Calculated properties

Task: estimate the r2SCAN meta-GGA result for Hf3GaN2 (space group Immm).
Answer: wavenumber of the lowest-lying optical phonon at the Brillouin zone centre (negative if imaginary) -46.89 cm^-1

Task: estimate the rVV10 result for GeS2 (space group No. 72) (in the SiS2 lattice).
Answer: wavenumber of the lowest-lying optical phonon at the Brillouin zone centre (negative if imaginary) 81.28 cm^-1